DFT results

At the HSE06 on r2SCAN geometries level, ZnTe (F-43m) with Ga on 6.25% of the Zn sites (1.1×10²¹ cm⁻³) (periodic array of neutral dopants, at the undoped r2SCAN+rVV10 lattice, no spin-orbit coupling) (remark: not checked against measurements; unreliable, as the coarse k-mesh may polarize the carriers falsely; its carriers are neither clearly free nor bound) shows a magnetic moment per dopant of 1 μB, a magnetic moment on Ga of 0.26 μB and a magnetic moment on Ga's neighbors of 0.40 μB.

According to TASK on r2SCAN geometries, GaN (P63mc) with Sn on 1.39% of the N sites (6.1×10²⁰ cm⁻³) (periodic array of neutral dopants, at the undoped r2SCAN lattice, no spin-orbit coupling) (remark: not checked against measurements) has a magnetic moment per dopant of 1 μB, a magnetic moment on Sn of 0.29 μB and a magnetic moment on Sn's neighbors of 0.17 μB.

According to LAK on r2SCAN+rVV10 geometries, γ-InSe in space group R3m with Br on 6.25% of its Se sites, N(Br) = 1.1×10²¹ cm⁻³ (bulk layered crystal, periodic array of neutral dopants, site beside 3 In (in its layer's upper half, along z), at the undoped r2SCAN+rVV10 lattice, site symmetry 3m, no spin-orbit coupling) (remark: not checked against measurements; another form is close in energy, and other methods may prefer it; its carriers are neither clearly free nor bound) has a magnetic moment per dopant of 0.99 μB, a magnetic moment on Br of 0.05 μB and a magnetic moment on Br's neighbors of 0.18 μB.

At the TASK on r2SCAN geometries level, anatase TiO2 (I41/amd) with W at 3.12% of the Ti positions and a dopant density of 9.1 × 10²⁰ /cm³ (periodic array of neutral dopants, at the undoped r2SCAN lattice, no spin-orbit coupling) (remark: not checked against measurements) shows a magnetic moment per dopant of 0.19 μB, a magnetic moment on W of 0.10 μB and a magnetic moment on W's neighbors of -0.02 μB.

According to HSE06 on r2SCAN geometries, Si (Fd-3m) doped with 1.56 at.% substitutional Mn (7.7×10²⁰ cm⁻³) (periodic array of neutral dopants, at the undoped r2SCAN lattice, site symmetry -43m, no spin-orbit coupling) (remark: not checked against measurements) has a magnetic moment per dopant of 3 μB, a magnetic moment on Mn of 3.87 μB and a magnetic moment on Mn's neighbors of -0.42 μB.

At the HSE06 on r2SCAN geometries level, cubic BN (F-43m) with C on 6.25% of the B sites (5.3×10²¹ cm⁻³) (periodic array of neutral dopants, at the undoped r2SCAN lattice, site symmetry 3m, no spin-orbit coupling) (remark: not checked against measurements) shows a magnetic moment per dopant of 1 μB, a magnetic moment on C of 0.44 μB and a magnetic moment on C's neighbors of 0.13 μB.

At the TASK on r2SCAN geometries level, hexagonal ZnO (P63mc) with Mn substituting for 6.25% of the Zn atoms (2.6×10²¹ cm⁻³) (periodic array of neutral dopants, at the undoped r2SCAN lattice, no spin-orbit coupling) (remark: not checked against measurements) shows a magnetic moment per dopant of 5 μB, a magnetic moment on Mn of 4.54 μB and a magnetic moment on Mn's neighbors of 0.11 μB.

At the HSE06 on r2SCAN+rVV10 geometries level, HfS2 (P-3m1) with 11.1% of the Hf sites occupied by Re (1.7×10²¹ cm⁻³) (bulk layered crystal, periodic array of neutral dopants, at the undoped r2SCAN+rVV10 lattice, no spin-orbit coupling) (remark: not checked against measurements) shows a magnetic moment per dopant of 3 μB, a magnetic moment on Re of 2.23 μB and a magnetic moment on Re's neighbors of 0.18 μB.

At the TASK on r2SCAN geometries level, 3C-SiC (F-43m) with Be on 3.12% of the C sites (1.5×10²¹ cm⁻³) (periodic array of neutral dopants, at the undoped r2SCAN lattice, site symmetry -42m, no spin-orbit coupling) (remark: not checked against measurements; another form is close in energy, and other methods may prefer it) shows a magnetic moment per dopant of 2 μB, a magnetic moment on Be of 0.44 μB and a magnetic moment on Be's neighbors of 0.41 μB.

At the TASK on r2SCAN geometries level, zinc-doped 4H-SiC (P6_3mc) containing 1.3×10²¹ cm⁻³ of substitutional Zn_C (2.78% of that sublattice) (periodic array of neutral dopants, site beside 4 Si (hexagonal), at the undoped r2SCAN lattice, site symmetry 3m, no spin-orbit coupling) (remark: not checked against measurements; another form is close in energy, and other methods may prefer it) shows a magnetic moment per dopant of 0.22 μB, a magnetic moment on Zn of 0.04 μB and a magnetic moment on Zn's neighbors of 0.05 μB.

According to LAK on r2SCAN+rVV10 geometries, Re-substituted 2H-MoS2 (P63/mmc, 3.12% of Mo replaced, N_Re = 5.8×10²⁰ cm⁻³) (bulk layered crystal, periodic array of neutral dopants, at the undoped r2SCAN+rVV10 lattice, no spin-orbit coupling) (remark: not checked against measurements) has a magnetic moment per dopant of 0.73 μB, a magnetic moment on Re of 0.29 μB and a magnetic moment on Re's neighbors of 0.02 μB.

According to LAK on r2SCAN geometries, cadmium-doped 4H-SiC (P6_3mc) containing 1.3×10²¹ cm⁻³ of substitutional Cd_C (2.78% of that sublattice) (periodic array of neutral dopants, site beside 4 Si (hexagonal), at the undoped r2SCAN lattice, site symmetry 3m, no spin-orbit coupling) (remark: not checked against measurements; another form is close in energy, and other methods may prefer it) has a magnetic moment per dopant of 0.21 μB, a magnetic moment on Cd of 0.04 μB and a magnetic moment on Cd's neighbors of 0.05 μB.

According to LAK on r2SCAN geometries, ZnTe (space group F-43m) doped with 5.6×10²⁰ cm⁻³ Ga occupying 3.12% of the Zn sublattice (periodic array of neutral dopants, at the undoped r2SCAN+rVV10 lattice, no spin-orbit coupling) (remark: not checked against measurements) has a magnetic moment per dopant of 0.99 μB, a magnetic moment on Ga of 0.27 μB and a magnetic moment on Ga's neighbors of 0.39 μB.

According to LAK on r2SCAN geometries, 3C-SiC (F-43m) with Cd on 6.25% of the Si sites (3.0×10²¹ cm⁻³) (periodic array of neutral dopants, at the undoped r2SCAN lattice, no spin-orbit coupling) (remark: not checked against measurements; its carriers are neither clearly free nor bound) has a magnetic moment per dopant of 2 μB, a magnetic moment on Cd of 0.21 μB and a magnetic moment on Cd's neighbors of 0.72 μB.

According to LAK on r2SCAN geometries, β-Ga2O3 (C2/m) with Se on 4.17% of the Ga sites (1.6×10²¹ cm⁻³) (periodic array of neutral dopants, site beside 4 O, at the undoped r2SCAN lattice, site symmetry m, no spin-orbit coupling) (remark: not checked against measurements; another form is close in energy, and other methods may prefer it) has a magnetic moment per dopant of 1 μB, a magnetic moment on Se of 0.46 μB and a magnetic moment on Se's neighbors of 0.30 μB.

At the r2SCAN level, InGaZnO4:Nb (R3m) at a doping concentration of 7.7×10²⁰ cm⁻³ (6.25% of In replaced) (crystal with Ga and Zn in separate layers, periodic array of neutral dopants, at the undoped r2SCAN lattice, site symmetry 3m, no spin-orbit coupling) (remark: not checked against measurements; another form is close in energy, and other methods may prefer it; its carriers are neither clearly free nor bound) shows a magnetic moment per dopant of 0.93 μB, a magnetic moment on Nb of 0.75 μB and a magnetic moment on Nb's neighbors of -0.01 μB.

According to LAK on r2SCAN geometries, hexagonal ZnO (P63mc) with Tl substituting for 2.78% of the Zn atoms (1.2×10²¹ cm⁻³) (periodic array of neutral dopants, at the undoped r2SCAN lattice, no spin-orbit coupling) (remark: not checked against measurements; its carriers are neither clearly free nor bound) has a magnetic moment per dopant of 0.84 μB, a magnetic moment on Tl of 0.21 μB and a magnetic moment on Tl's neighbors of 0.39 μB.

According to r2SCAN, CdTe (F-43m) with In on 6.25% of the Cd sites (9.0×10²⁰ cm⁻³) (periodic array of neutral dopants, at the undoped r2SCAN+rVV10 lattice, no spin-orbit coupling) (remark: not checked against measurements; its carriers are neither clearly free nor bound) has a magnetic moment per dopant of 0.81 μB, a magnetic moment on In of 0.21 μB and a magnetic moment on In's neighbors of 0.33 μB.

At the TASK on r2SCAN geometries level, ZnO (P63mc) with Mo on 1.39% of the Zn sites (5.9×10²⁰ cm⁻³) (periodic array of neutral dopants, at the undoped r2SCAN lattice, site symmetry 3m, no spin-orbit coupling) (remark: not checked against measurements) shows a magnetic moment per dopant of 2.21 μB, a magnetic moment on Mo of 1.85 μB and a magnetic moment on Mo's neighbors of 0.03 μB.

At the LAK on r2SCAN geometries level, cubic BN (F-43m) with C on 1.56% of the N sites (1.3×10²¹ cm⁻³) (periodic array of neutral dopants, at the undoped r2SCAN lattice, site symmetry 3m, no spin-orbit coupling) (remark: not checked against measurements; another form is close in energy, and other methods may prefer it) shows a magnetic moment per dopant of 1 μB, a magnetic moment on C of 0.24 μB and a magnetic moment on C's neighbors of 0.10 μB.

According to r2SCAN on r2SCAN+rVV10 geometries, γ-InSe (R3m) with 2 % of the In atoms substituted by Ge, i.e. 3.4×10²⁰ Ge per cm³ (bulk layered crystal, periodic array of neutral dopants, site beside 3 Se and 1 In (in its layer's upper half, along z), at the undoped r2SCAN+rVV10 lattice, site symmetry 3m, no spin-orbit coupling) (remark: not checked against measurements; another form is close in energy, and other methods may prefer it; its carriers are neither clearly free nor bound) has a magnetic moment per dopant of 0.94 μB, a magnetic moment on Ge of 0.13 μB and a magnetic moment on Ge's neighbors of 0.33 μB.